[DFT-r2SCAN] Au2InSn(100) in Pmmn, no. 59, 6.4 Å film: E_vac − EF = 4.31 eV